formula; space group; case; functional; remark; result
O16TiV7; P1; -; MACE-MPA-0 (machine-learned potential); -; cell volume per atom 10.9 Å³ per atom
AsSeCl; P63mc; sheet, 1 layer; HISS; doubtful; ionization potential 7.72 eV
Ge2NbSi14Ta2W5; Amm2; dopants close together; HSE06; doubtful: it includes the strain energy of another functional's geometry; energy change ΔE on forming the pair from isolated defects 0.031 eV
AuInSn; P42/mmc; -; HSE06; -; "elastic stiffness coefficient c33 93.38 GPa; elastic stiffness coefficient c44 17.07 GPa; Poisson's ratio (Hill) 0.379"
ordered Cs0.75Rb0.25Br; I4/mmm; O_i⁰, simulation box of 32 atoms; HSE06+SOC; -; "calculated largest energy gap near the Fermi level 4.473 eV; calculated E_LUMO − E_HOMO 4.473 eV"
Al2CaLaSi2; P-3m1; -; LAK; -; DOS within ~0.4 eV of E_F 0.381 states/eV per atom
CoRh8; I4/mmm; -; LDA; not the ground state; "DOS within ~0.2 eV of E_F 1.409 states/eV per atom; DOS spin polarization near E_F 4.72 %; largest local spin magnetic moment μ_spin 0.811 μB"
Ti4Co7Ge6; Im-3m; Ga substituting for Ge, 1 in 12; SG4; -; DOS within ~0.4 eV of E_F 0.719 states/eV per atom
AlCu2Ni3(0001) slab; P-3m1; 6.2 Å thick film; r2SCAN+rVV10; -; vacuum work function 5.08 eV
Pd5AuInBi; Immm; -; r²SCAN; -; calculated E_g 0.00 eV
PtNi2Cu3Al6; P4mm; -; r2SCAN+rVV10; -; DOS within ~0.4 eV of E_F 0.244 states/eV per atom
HfN5NbZr3(110) slab; I4mm; 6.8 Å thick film; optPBE-vdW; doubtful: it includes the strain energy of another functional's geometry; surface formation energy 1.60 J/m2
HfTi3Zn8; P3m1; -; AM05; -; "DOS within ~0.4 eV of E_F 0.847 states/eV per atom; DOS spin polarization near E_F -4.73 %; largest local spin magnetic moment μ_spin 0.932 μB"
In7P2Sb5; Cm; neutral P vacancy (site 1 of 2), 42-atom cell, from the pure elements; GGA-PBEsol; -; formation energy E_f 2.03 eV
ordered HfSe1.75Te0.25; P3m1; P_Se (site 4 of 7), 1 out of 21; PET-MAD-S 1.6 (machine-learned potential); doubtful: it includes the strain energy of another functional's geometry; ΔE_sub 1.97 eV
Ti3Pt2PdZnIn2; Amm2; neutral Pt vacancy, 27-atom cell, from the pure elements; PET-OMat-S (machine-learned potential); doubtful: it relaxed to a cell whose proportions differ from the given one's by over 8%; formation energy E_f 2.79 eV
Suzuki-type Cl8FeLi6; -; -; GGA-PBEsol; doubtful: the average over energy may be far from the value at the Fermi level itself, and can even change the other way; DOS within ~0.4 eV of E_F 0.279 states/eV per atom
AuCa4Pt; -; (101)-oriented slab, t_film ≈ 12 Å, surface ∥ parent {111}_cubic, outermost Ca → Sr; HSEsol+SOC; -; DOS within ~0.2 eV of E_F 0.285 states/eV per atom
I9Ni2Pt; P3; -; MACE-MPA-0 (machine-learned potential); -; cell volume per atom 33.1 Å³ per atom
Ag2Au2La(100) slab; I4/mmm; 4.0 Å thick film; HISS; -; calculated E_g 0.00 eV
L12 TiPt3; Pm-3m; -; PBEsol+DMFT; -; "largest persistent d-electron local moment in the paramagnet 0.104 μB; largest instantaneous d-shell magnetic moment 1.554 μB"
TlCl2Br; Cm; sheet, 1 layer; rVV10; -; calculated smallest valence-to-conduction band gap at the same k-point 1.773 eV
PtS3SeSn; Cm; -; SevenNet-0+D3(BJ) (machine-learned potential); -; min. optical phonon freq. at Γ (imag. as negative) 40.25 cm⁻¹
Hf3Se2; I4/mmm; sheet, 2 layers; MS0; -; DOS within ~0.2 eV of E_F 0.298 states/eV per atom